Simulation summary

Crystal & Space group & System & Functional & Calculated band gap [eV] \\
\hline
orthorhombic tantalum iron silicide (TaFeSi) & Pnma & (100)-oriented surface, 9.2 Å thick film & HSE06 & 0.00 \\
(101̄0)-oriented hexagonal chromium monogermanide surface & P6/mmm & 14.3 Å thick film & HISS & 0.00 \\